Simulation summary

- ordered Mg0.75Cd0.25Te (#215): HSEsol total magnetic moment per atom 0.00 Bohr magnetons per atom
- Ni3N (#182): r²SCAN total magnetic moment per atom 0.00 Bohr magnetons per atom
- V2W4Mo3 (#164): r²SCAN total magnetic moment per atom 0.00 Bohr magnetons per atom
- Nd2MnN3 (#71): r²SCAN (remark: 4f moments left out) total magnetic moment per atom 0.00 Bohr magnetons per atom
- K4P2O7 (#194): HSE total magnetic moment per atom 0.00 Bohr magnetons per atom
- TbAgAl2 (Cmcm): r²SCAN (remark: 4f moments left out) total magnetic moment per atom 0.00 Bohr magnetons per atom
- hexagonal CrSi2: r2SCANh total magnetic moment per atom 0.00 Bohr magnetons per atom
- Y2Cu3 (#63): r²SCAN total magnetic moment per atom 0.00 Bohr magnetons per atom
- K2CuF4 (#64): r2SCAN+U+rVV10 (remark: the magnetic order is undecided) total magnetic moment per atom 0.14 Bohr magnetons per atom
- Cu2GeTe2S (#44): r2SCAN+rVV10 total magnetic moment per atom 0.00 Bohr magnetons per atom
- Li2Ni4Si4O13 (#2): r2SCAN+U total magnetic moment per atom 0.00 Bohr magnetons per atom
- Ni16Ti7GeO32 (P-43m): HSE (remark: the magnetic order is undecided) total magnetic moment per atom 0.00 Bohr magnetons per atom
- Eu7Er8NbTe16 (R-3m): r2SCAN+rVV10 (remark: 4f moments left out; the magnetic order is undecided) total magnetic moment per atom 0.28 Bohr magnetons per atom
- AgCrZrS4 (#74): r²SCAN total magnetic moment per atom 0.00 Bohr magnetons per atom
- Hf5Si3 (#193): r2SCAN+rVV10 total magnetic moment per atom 0.00 Bohr magnetons per atom
- Lu16Cu15MnO48 (#1): r2SCAN+U (remark: the magnetic order is undecided) total magnetic moment per atom 0.05 Bohr magnetons per atom